Task: estimate the HISS result for chlorine substituting for oxygen in amorphous InGaZnO$_4$ with a low density of 5.24 g/cm³ (average over sites) (remark: a learned potential made the glass; not checked against measurements).
Answer: O vacancy filling energy relative to ½Cl$_2$ (q = 0 empty, q = +1 filled, E$_F$ at the CBM, negative if exothermic) -2.13 eV and O vacancy filling energy relative to ½Cl$_2$ (q = +2 empty, q = +1 filled, E$_F$ at the CBM, negative if exothermic) -3.15 eV